NbRh (Pmma), (010) top surface, current in that plane and perpendicular to [001], single crystal with fully diffuse surfaces
functional: PBEsol + a Boltzmann size-effect model
remark: not checked against measurements; its bulk resistivity comes from a calculation that missed its lab check; the lattice has imaginary phonons at 295 K in one or more functionals
295 K resistivity of a square nanowire, 5 nm × 5 nm cross-section: 71.6 μΩ cm
295 K resistivity of a square nanowire, 10 nm × 10 nm cross-section: 60.1 μΩ cm
295 K resistivity of a square nanowire, 20 nm × 20 nm cross-section: 54.4 μΩ cm

tetragonal Mo5Si3 (I4/mcm), (100) top surface, current in that plane and perpendicular to [001], single crystal with fully diffuse surfaces
functional: r2SCAN + a Boltzmann size-effect model
remark: not checked against measurements; its bulk resistivity comes from a calculation that missed its lab check
295 K resistivity of a square nanowire, 5 nm × 5 nm cross-section: 73.2 μΩ cm
295 K resistivity of a square nanowire, 10 nm × 10 nm cross-section: 55.5 μΩ cm
295 K resistivity of a square nanowire, 20 nm × 20 nm cross-section: 47.1 μΩ cm

cubic Laves phase Al₂La, J ∥ [101̄] on (111), single crystal, Fuchs-Sondheimer-type diffuse surfaces with p = 0
functional: r2SCAN + a Boltzmann size-effect model
remark: not checked against measurements; its bulk resistivity comes from a calculation that missed its lab check
295 K resistivity of a square nanowire, 5 nm × 5 nm cross-section: 84.4 μΩ cm
295 K resistivity of a square nanowire, 10 nm × 10 nm cross-section: 67.5 μΩ cm
295 K resistivity of a square nanowire, 20 nm × 20 nm cross-section: 59.1 μΩ cm

LaOs2Si2 (I4/mmm), (100) top surface, current in that plane and perpendicular to [010], single crystal with fully diffuse surfaces
functional: r2SCAN + a Boltzmann size-effect model
remark: not checked against measurements; its bulk resistivity comes from a calculation that missed its lab check
295 K resistivity of a square nanowire, 5 nm × 5 nm cross-section: 27.9 μΩ cm
295 K resistivity of a square nanowire, 10 nm × 10 nm cross-section: 19.1 μΩ cm
295 K resistivity of a square nanowire, 20 nm × 20 nm cross-section: 14.9 μΩ cm

B2 Mo3 (P4/mbm, #127), grain-boundary-free, perfectly rough surfaces (p = 0), orientationally averaged
functional: r2SCAN + a Boltzmann size-effect model
remark: not checked against measurements; its bulk resistivity comes from a calculation that missed its lab check
295 K resistivity of a square nanowire, 5 nm × 5 nm cross-section: 39.5 μΩ cm
295 K resistivity of a square nanowire, 10 nm × 10 nm cross-section: 30.3 μΩ cm
295 K resistivity of a square nanowire, 20 nm × 20 nm cross-section: 25.8 μΩ cm
295 K resistivity of a square nanowire, 50 nm × 50 nm cross-section: 23.3 μΩ cm

Ge2 Lu1 (Cmcm, #63), J ∥ [100] on (001), single crystal, Fuchs-Sondheimer-type diffuse surfaces with p = 0
functional: r2SCAN + a Boltzmann size-effect model
remark: not checked against measurements; its bulk resistivity comes from a calculation that missed its lab check
295 K resistivity of a square nanowire, 5 nm × 5 nm cross-section: 47.9 μΩ cm
295 K resistivity of a square nanowire, 10 nm × 10 nm cross-section: 34.2 μΩ cm
295 K resistivity of a square nanowire, 20 nm × 20 nm cross-section: 27.7 μΩ cm

Mo1 Pt2 (Immm, #71), J ∥ [100] on (001), single crystal, Fuchs-Sondheimer-type diffuse surfaces with p = 0
functional: PBEsol + a Boltzmann size-effect model
remark: not checked against measurements; its bulk resistivity comes from a calculation that missed its lab check; the lattice has imaginary phonons at 295 K in one or more functionals
295 K resistivity of a square nanowire, 5 nm × 5 nm cross-section: 15.5 μΩ cm
295 K resistivity of a square nanowire, 10 nm × 10 nm cross-section: 11.9 μΩ cm
295 K resistivity of a square nanowire, 20 nm × 20 nm cross-section: 10.1 μΩ cm

YIr2Si2 (I4/mmm), (101) top surface, current in that plane and perpendicular to [010], single crystal with fully diffuse surfaces
functional: r2SCAN + a Boltzmann size-effect model
remark: not checked against measurements; its bulk resistivity comes from a calculation that missed its lab check
295 K resistivity of a square nanowire, 5 nm × 5 nm cross-section: 36.6 μΩ cm
295 K resistivity of a square nanowire, 10 nm × 10 nm cross-section: 24.7 μΩ cm
295 K resistivity of a square nanowire, 20 nm × 20 nm cross-section: 18.7 μΩ cm

B20 rhodium monosilicide, J ∥ [001] on (110), single crystal, Fuchs-Sondheimer-type diffuse surfaces with p = 0
functional: r2SCAN + a Boltzmann size-effect model
remark: not checked against measurements; its bulk resistivity comes from a calculation that missed its lab check; leaves out conduction by topological surface states
295 K resistivity of a square nanowire, 5 nm × 5 nm cross-section: 219 μΩ cm
295 K resistivity of a square nanowire, 10 nm × 10 nm cross-section: 148 μΩ cm
295 K resistivity of a square nanowire, 20 nm × 20 nm cross-section: 108 μΩ cm

Rh1 Zn1 (Pm3̄m, #221), (001)-oriented single crystal, current in the (001) plane at 90° to [100], completely diffuse boundary scattering at the surfaces
functional: r2SCAN + a Boltzmann size-effect model
remark: not checked against measurements; its bulk resistivity comes from a calculation that missed its lab check
295 K resistivity of a square nanowire, 5 nm × 5 nm cross-section: 21.0 μΩ cm
295 K resistivity of a square nanowire, 10 nm × 10 nm cross-section: 12.9 μΩ cm
295 K resistivity of a square nanowire, 20 nm × 20 nm cross-section: 8.70 μΩ cm

B19 WIr (Pmma, #51), grain-boundary-free, perfectly rough surfaces (p = 0), orientationally averaged
functional: r2SCAN + a Boltzmann size-effect model
remark: not checked against measurements; its bulk resistivity comes from a calculation that missed its lab check
295 K resistivity of a square nanowire, 5 nm × 5 nm cross-section: 27.8 μΩ cm
295 K resistivity of a square nanowire, 10 nm × 10 nm cross-section: 19.7 μΩ cm
295 K resistivity of a square nanowire, 20 nm × 20 nm cross-section: 15.5 μΩ cm
295 K resistivity of a square nanowire, 50 nm × 50 nm cross-section: 13.1 μΩ cm

B2 MgRh, (110)-oriented single crystal, current in the (110) plane at 90° to [001], completely diffuse boundary scattering at the surfaces
functional: r2SCAN + a Boltzmann size-effect model
remark: not checked against measurements; its bulk resistivity comes from a calculation that missed its lab check
295 K resistivity of a square nanowire, 5 nm × 5 nm cross-section: 21.4 μΩ cm
295 K resistivity of a square nanowire, 10 nm × 10 nm cross-section: 12.6 μΩ cm
295 K resistivity of a square nanowire, 20 nm × 20 nm cross-section: 8.23 μΩ cm

φ-AgIn₂ (I4/mcm, #140), J ∥ [11̄1] on (110), single crystal, Fuchs-Sondheimer-type diffuse surfaces with p = 0
functional: r2SCAN + a Boltzmann size-effect model
remark: not checked against measurements; its bulk resistivity comes from a calculation that missed its lab check
295 K resistivity of a square nanowire, 5 nm × 5 nm cross-section: 27.0 μΩ cm
295 K resistivity of a square nanowire, 10 nm × 10 nm cross-section: 20.0 μΩ cm
295 K resistivity of a square nanowire, 20 nm × 20 nm cross-section: 16.4 μΩ cm

face-centered tetragonal indium metal, (110)-oriented single crystal, current in the (110) plane at 90° to [11̄1], completely diffuse boundary scattering at the surfaces
functional: r2SCAN + a Boltzmann size-effect model
remark: not checked against measurements
295 K resistivity of a square nanowire, 5 nm × 5 nm cross-section: 25.5 μΩ cm
295 K resistivity of a square nanowire, 10 nm × 10 nm cross-section: 17.3 μΩ cm
295 K resistivity of a square nanowire, 20 nm × 20 nm cross-section: 13.4 μΩ cm